[1-100](11-26) symmetric tilt GB (tilt axis, then GB plane) in hcp Ru | r2SCAN | minimum Ru-Ru internuclear distance 2.44 Å
gaseous SnCl3(NHMe)⁻, doublet, anion of: trichloro(methylamido)tin | ωB97X-D3(BJ) | maximum Hirshfeld atomic spin population for Cl 0.19 | Hirshfeld spin population on the methylamido ligand 0.05
the reactant complex of the gas-phase oxidative addition RhCl(CO)2 + H2O → RhH(OH)Cl(CO)2, singlet | ωB97X-D3(BJ) | r_O–H (bond cleaved in the reaction) 0.98 Å | Mayer bond order of the O–H bond broken in the reaction 0.91 | Rh–O distance (bond formed in the reaction) 2.16 Å | Mayer bond order of the Rh–O bond formed in the reaction 0.35 | Rh–H distance (bond formed in the reaction) 2.44 Å | Mayer bond order of the Rh–H bond formed in the reaction 0.00
HfO2(-111) (monoclinic, chlorinated surface, 9.2 Cl/nm²), reaction Hf(PEt3)* + 4 Cl* → Hf vacancy + HfCl4(PEt3)(g) at a top Hf atom (originally bonded to 4 O and 3 Cl), 1.31 nm² cell | r²SCAN+rVV10 (remark: not checked against measurements; a state may be metastable; includes the strain of a crowded layer; may include a rearrangement of the surface) | desorption energy (E_des) of the etch product 1.89 eV
β-trisilicon tetranitride, zinc-for-silicon substitution (Zn(Si)), charge -2, no free-carrier scattering, 1e20 defects/cm³, 300 K, relaxation-time approximation | HSE06 (partly with r²SCAN force constants) + T-matrix and Boltzmann transport (remark: the same calculation in r2SCAN missed its lab check on dopants that give free carriers; the defect's scattering is probably a little low; may not be converged in the phonon mesh; this method makes the pure crystal's conductivity far too high) | phonon frequency f_50 at 50% of the accumulated κ_ph 2.6 THz | phonon mean free path ℓ at which the normalised accumulated κ is 50% 550 nm
clean Si(100)-p(2×2) (buckled dimers) + 1.7 HF/nm², recoil ejection of F from the surface, kick along the outward normal to the F atom, which has 1 F-Si bond to the surface and is outermost, 1.18 nm² cell at 0 K | PBEsol on r²SCAN geometries (remark: the same calculation in r2SCAN missed its lab check on differences between elements' cohesive energies) | energy cost of removing a neutral fluorine atom with all atomic positions fixed 6.16 eV
gas-phase reaction Ti(C5Me5)(OMe)3 + H2O → Ti(OH)(OMe)3 + C5Me5H | transition-state theory on ωB97M(2)//PBE0-D3(BJ) (remark: not checked against measurements; the barrier from the reactants' complex may be much higher) | log10 of the reaction frequency per molecule (s⁻¹) in 100 Pa of co-reactant at 200 °C -11.4 | log10 of the reaction frequency per molecule (s⁻¹) in 100 Pa of co-reactant at 300 °C -9.0 | log10 of the reaction frequency per molecule (s⁻¹) in 100 Pa of co-reactant at 400 °C -7.3
amorphous Al2O3 with 7.2 OH per nm², reaction Mo(CO)6 → Mo(CO)5* + CO at a full inhibitor layer of benzotriazole (bound by benzotriazole + OH* → C6H4N3* + H2O; 3.6 per nm²), 1.11 nm² cell, gas at 10 Pa | transition-state theory on rev-vdW-DF2//r²SCAN+rVV10 (remark: not checked against measurements; from a constrained structure, not a true saddle; one patch of a glass that a learned potential made; the final products' energy is unknown; the slab has a lower form; with estimated vibrations) | log10 of the net turnover frequency in s⁻¹ at 150 °C, neglecting competing reactions -68.5 | log10 of the net turnover frequency in s⁻¹ at 250 °C, neglecting competing reactions -55.5 | log10 of the net turnover frequency in s⁻¹ at 350 °C, neglecting competing reactions -46.6
3C-carborundum, barium-for-silicon substitution (Ba(Si)) | r²SCAN with HSE06 band edges | E(2+/+) - E_VBM 0.98 eV | E_CBM - E(2+/+) 1.24 eV | E(+/0) - E_VBM 1.46 eV | E_CBM - E(+/0) 0.76 eV | E(0/-) - E_VBM 1.90 eV | E_CBM - E(0/-) 0.32 eV
LuAl2 (#227), lutetium self-interstitial (Lu(i)), in an open site, not as a dumbbell, lowest such form found | PBEsol + dilute-defect thermodynamics (remark: not checked against measurements) | Arrhenius formation energy at 300 °C at exact stoichiometry 5.80 eV | Arrhenius formation energy at 300 °C in Al-rich material (0.2 at.% excess Al) 6.80 eV | Arrhenius formation energy at 300 °C in Lu-rich material (0.2 at.% excess Lu) 4.81 eV
amorphous In-Ga-Zn oxide (In:Ga:Zn = 2:1:3), Ga atom (neighbours O at 1.84, 1.85 and 1.86 Å; H at 1.61 Å; nearest metal In at 3.03 Å; 1.61 Å from the defect) at an O vacancy holding two H (charge 0; as two H on metals; the missing O was bonded to 1 In, 1 Ga and 2 Zn; nearest metals Ga at 1.9 Å, Zn at 2.1 Å, Zn at 2.1 Å, In at 2.4 Å and Zn at 3.3 Å) | HSE06 ΔSCF on r²SCAN geometries (remark: not checked against measurements; a learned potential made the glass) | Ga 2p BE shift vs. mean Ga BE of the defect-free film 0.09 eV
β-Ga2O3 (C2/m) with Sb on 4.17% of the Ga sites (1.6×10²¹ cm⁻³), periodic array of neutral dopants, site beside 6 O, at the undoped r2SCAN lattice, site symmetry m, no spin-orbit coupling | r2SCAN (remark: not checked against measurements; another form is close in energy, and other methods may prefer it) | calculated mean energy of the Sb s level in the gap (above the valence band edge) 2.34 eV | calculated bottom of the Sb s level in the gap (above the valence band edge) 2.07 eV | calculated top of the Sb s level in the gap (above the valence band edge) 2.43 eV | filling of the Sb s level in the gap 100 % | share on Sb of the Sb s level in the gap 34 %
MgO(100), bare before modification, with each of 2.8 O per nm² replaced by 2 Br, reaction O(surface) + 2 HBr(g) → 2 Br(surface) + H2O(g), 1.41 nm² cell | rev-vdW-DF2//r²SCAN+rVV10 (remark: not checked against measurements; a rebuilt layer, which a real surface needn't reach) | average reaction energy from zero to this coverage -0.84 eV | mean differential reaction energy over the coverage step from 0.7 per nm² to this coverage -0.88 eV
gas-phase dissociative electron attachment e⁻ + Ge(O)Me2 → Ge(O)Me + CH3⁻ | r²SCAN-D4//ωB97X-D3(BJ) (remark: not checked against measurements) | 0 K thermochemical limit for the reaction 2.71 eV
amorphous multicomponent oxide with In, Ga and Zn cations in a mole ratio of 4:2:3, O atom (neighbours Ga at 1.88 Å (which has 4 O), Zn at 1.97 Å (4 O), Zn at 2.08 Å (4 O), In at 2.18 Å (6 O)), defect-free, quenched sample 5 | HSE06 ΔSCF on r²SCAN geometries (remark: not checked against measurements; a learned potential made the glass) | O 1s BE shift vs. mean O BE of the defect-free film 0.38 eV
HfCp2Me2 adsorbed on hydroxylated anatase TiO2(001), with 4.7 terminal OH per nm², coverage 0.78 per nm², intact | r²SCAN+rVV10 (remark: the real surface's reconstruction is left out) | d_min(H_ads···Ti_surf), nonbonded 3.02 Å | largest-magnitude change in Hf-C bond length on adsorption (signed) 0.022 Å